{"formula": "(11-20) Ti3Pt3Ge2Si surface", "sg": "P3m1", "case": "d_slab = 4.2 Å", "xc": "PBE", "mean distance to the nearest neighbour [Å]": 2.463, "distance between the film's outermost nuclei [Å]": 2.511, "shortest distance between two atoms [Å]": 2.373}
{"formula": "baddeleyite-type TiO2", "sg": "P21/c", "case": "(010) surface, 9.7 Å film", "xc": "PBEsol", "mean distance to the nearest neighbour [Å]": 1.878, "distance between the film's outermost nuclei [Å]": 8.667, "shortest distance between two atoms [Å]": 1.768}